DFT results

DFT (r2SCAN) run on In7P2As3Sb2 (R3m), +1.5% uniaxial strain along [0001] finished: cell volume per atom = 29.8 Å^3/atom